{"formula": "N2O adsorbed on Ru(0001) precovered with 1.9 (MeCp) per nm²", "case": "1.59 nm² cell", "xc": "rev-vdW-DF2", "Bader net charge Q_ads [e]": -1.24, "adsorption-induced work function shift Δφ [eV]": 0.21, "harmonic ν_max of the adsorbate [cm⁻¹]": 968}